formula, space group, functional, remark, result
BaZn₂O₃, Immm, "r2SCAN, from the elastic constants", -, polycrystalline longitudinal sound velocity 5.54 km/s; polycrystalline transverse sound velocity 2.91 km/s; Θ_D (elastic) 405 K
Cu₂NiSiO₅, C2/m, "r2SCAN+U with the gap of HSE06, with independent particles", -, film extinction coefficient at 248 nm 0.38; refractive index n of the film at 248 nm 1.91
Ti₃Cu₄Al₂, I4/mmm, DFT (r2SCAN), the magnetic order is undecided, maximum local magnetic moment 0.63 Bohr magnetons; saturation magnetic polarisation J_s 0.07 T; Fermi-level spin polarization magnitude 5 %; ferromagnetic stabilization energy relative to the lowest competing magnetic order 0.0 meV per magnetic atom
ZnBe₃Se₄, R3m, Boltzmann equation in r2SCAN, -, "off-diagonal share of the lattice thermal conductivity at 300 K from r2SCAN Boltzmann transport 0.88 %; r2SCAN Boltzmann-transport lattice thermal conductivity anisotropy (highest/lowest direction) at 300 K 1.74; minimum over directions of the lattice thermal conductivity κ_l at 300 K from r2SCAN Boltzmann transport 18.28 W/m·K; mean fractional phonon linewidth at T = 300 K from r²SCAN Boltzmann transport calculations 0.48 %; Tr(κ_L)/3 (r2SCAN, T = 300 K) 27.3 W/m·K"